DFT results

When LiGdO$_{2}$ (#62) is calculated with r²SCAN, the density is 7.05 g/cc, the E$_{compound}$ − E$_{competing}$ phases is 8 meV atom⁻¹ and the cohesive energy (E$_{coh}$) is 5.88 eV/atom.

When CsBiS$_{2}$ (#14) is calculated with r²SCAN, the density is 4.46 g/cc, the E$_{compound}$ − E$_{competing}$ phases is 25 meV atom⁻¹ and the cohesive energy (E$_{coh}$) is 3.09 eV/atom.

When CsNbN$_{2}$ (#92) is calculated with GGA-PBE, the density is 4.83 g/cc and the cohesive energy (E$_{coh}$) is 5.38 eV/atom.

We ran r²SCAN on GdAu$_{2}$ (#63) and found that its density is 14.02 g/cc, its cohesive energy (E$_{coh}$) is 4.42 eV/atom and its electronic density of states at the Fermi level N(E$_{F}$) is 0.526 per eV per atom.